First-principles data

## keatite (SiO2) (P43212), element: O
r²SCAN results
average O 1s screening shift: 3.49 eV